* MnFePt6 (space group P4/mmm): DFT (PBE) net magnetization 1.10 Bohr magnetons per atom
* Fe₆Ta₇ (space group R3̄m, No. 166): PET-OMat-S (machine-learned potential) heat of formation -0.17 eV/atom
* ordered Ta₀.₅Nb₀.₅C (space group C2/m, No. 12), C2/m atomic arrangement: DFT (PBE) (remark: doubtful: it includes the strain energy of another functional's geometry) configurational energy (Cm ordering taken as zero) -0.237 meV/atom
* CrCo₄SrO₇ (space group Cmc2₁, No. 36): PBE+U volume 12.3 Å3/atom
* TaMoC2 (space group P4/mmm): PET-OMat-S (machine-learned potential) heat of formation -0.25 eV/atom
* ZrMg₂SiO₆ (space group R3, No. 146): DFT (r2SCAN) calculated bandgap energy 5.23 eV
* B2 AuMg (space group Pm3̄m, No. 221), +1.5% (111) biaxial strain: DFT (PBE) unit-cell edge length a 3.326 Å, volumetric mass density 9.986 g/cm³, avg. NN distance r_NN 2.835 Å, shortest Au nearest-neighbour distance 2.835 Å, distance from Au to its farthest first-shell neighbor 2.896 Å, strain component in the direction normal to (111) -0.909 % [experimental value: unstrained AuMg (CsCl type (B2), Pm-3m): a = 3.266 Å]
* AlWMo2 (space group P2/m), +1.6% biaxial strain in the (100) plane, other dimensions held: DFT (PBEsol) electronic density of states near the Fermi level (within about 0.2 eV) 0.703 states/eV per atom, Fermi velocity averaged over the Fermi surface 4.038 10⁵ m/s, energy difference ΔE with respect to the unstrained lattice 12.70 meV/atom, mean in-plane normal stress in the tension-positive convention 8.376 GPa
* ZnNiW₆ (space group Pm3̄, No. 200): DFT (PBEsol) heat of formation 0.16 eV/atom
* Hf₂SrPbO₆ (space group Fm3̄m, No. 225): DFT (PBE) (remark: doubtful) harmonic average of the effective mass of holes over crystal directions 1.428 m_0
* CdGeAs4P2 (space group P-6m2), at 3 GPa: DFT (PBEsol) electronic density of states near the Fermi level (within about 0.2 eV) 0.317 states/eV per atom
* NiPtCoFe (space group Pmmm, No. 47): EAM (force field) volume 11.7 Å3/atom
* ordered InP₀.₅As₀.₅ (space group P4̄m2, No. 115): MACE-MPA-0 (machine-learned potential) single-crystal elastic constant C44 34.18 GPa, Hill-averaged Poisson ratio 0.323, Vickers hardness H_V from an empirical formula 3.683 GPa, polycrystalline P-wave velocity 4.341 km/s, S-wave velocity of the polycrystalline material 2.218 km/s, Debye characteristic temperature from elastic data 243.4 K
* Au₈O₃S (space group P4̄2m, No. 111): HSE06@PBE calculated bandgap energy 1.46 eV
* ThTi2O6 (space group C2/c), +0.5% uniaxial strain along [010]: r2SCAN+rVV10 calculated bandgap energy 3.68 eV
* Al₂GaInSb₄ (space group P4̄m2, No. 115): DFT-LDA harmonic average of the effective mass of holes over crystal directions 0.099 m_0, G_H 29.80 GPa, Young's modulus (Voigt–Reuss–Hill average) 75.47 GPa, single-crystal elastic constant C11 99.35 GPa, single-crystal elastic constant C12 22.61 GPa
* AlB₇N₈ (space group Imm2, No. 44): DFT-LDA calculated bandgap energy 2.90 eV
* Cu₅Co₉ (space group P3m1, No. 156), -2.4% (0001) biaxial strain: MEAM (force field) energy difference ΔE with respect to the unstrained lattice 14.67 meV/atom, mean in-plane normal stress in the tension-positive convention -9.060 GPa
* InTi (space group P4/mmm, No. 123), +0.75% axial strain in the [100] direction: DFT (PBEsol) electronic density of states near the Fermi level (within about 0.2 eV) 0.786 states/eV per atom, Fermi velocity averaged over the Fermi surface 3.732 10⁵ m/s, energy difference ΔE with respect to the unstrained lattice 0.291 meV/atom, uniaxial stress (tension positive) 1.148 GPa
* Zn₂MgSe₃ (space group P3m1, No. 156): revPBE (remark: doubtful: it includes the strain energy of another functional's geometry) heat of formation -0.84 eV/atom
* ZrFeO₃ (space group R3c, No. 161): DFT (PBE) maximum atom-resolved spin moment 3.365 Bohr magnetons
* IrPtCoRu (space group P4mm, No. 99): SevenNet-0 (machine-learned potential) heat of formation 0.07 eV/atom
* NaSr2SiI (space group P4mm), +2% uniaxial strain along [001]: PBEsol+D3(BJ) volume 40.0 Å3/atom
* Mo4GaSe8 (space group F-43m), -0.8% biaxial strain in the (001) plane: DFT (PBE) (remark: doubtful: the smearing may have much effect on the result) net magnetization 0.08 Bohr magnetons per atom
* Li₂GeWO₆ (space group R3̄, No. 148), +1.2% (101̄0) biaxial strain: DFT (PBE) energy difference ΔE with respect to the unstrained lattice 2.684 meV/atom, mean in-plane normal stress in the tension-positive convention 4.123 GPa
* VNbO4 (space group Cmmm), +1% biaxial strain in the (001) plane: DFT (r2SCAN) electronic density of states near the Fermi level (within about 0.2 eV) 0.339 states/eV per atom, spin polarisation in the vicinity of the Fermi level 95.09 %, maximum atom-resolved spin moment 1.779 Bohr magnetons, energy difference ΔE with respect to the unstrained lattice 4.671 meV/atom, mean in-plane normal stress in the tension-positive convention 3.894 GPa
* Al₂ScLaO₆ (space group R3, No. 146): MACE-MPA-0+D3(BJ) (machine-learned potential) softest optical mode frequency at q = 0 (negative if unstable) 153.7 1/cm
* Mo₂WSi₆ (space group C222, No. 21), -1.6% axial strain in the [001] direction: DFT (PBE) volume 13.5 Å3/atom
* Al₄ZnNiMn₂ (space group Pmmm, No. 47), -3% (001) biaxial strain: SevenNet-0 (machine-learned potential) energy difference ΔE with respect to the unstrained lattice 10.50 meV/atom, mean in-plane normal stress in the tension-positive convention -4.781 GPa
* TaP (space group P-6m2): PET-MAD-S 1.6 (machine-learned potential) softest optical mode frequency at q = 0 (negative if unstable) 345.4 1/cm
* Mn₂CuAsSe₄ (space group Cm, No. 8): DFT-LDA maximum atom-resolved spin moment 3.696 Bohr magnetons
* ordered Mg₀.₅Zn₀.₅O (space group Pmn2₁, No. 31): DFT (PBEsol) heat of formation -2.10 eV/atom